First-principles data

At the rev-vdW-DF2 level, Sr$_{2}$Rh$_{4}$AgSn$_{3}$ (space group No. 115) shows an electronic density of states near the Fermi level (within about 0.4 eV) of 0.506 states/eV per atom.
At the BEEF-vdW level, K$_{2}$IrO$_{4}$ (space group No. 12) shows a magnetization M of 0.1 Bohr magnetons per atom.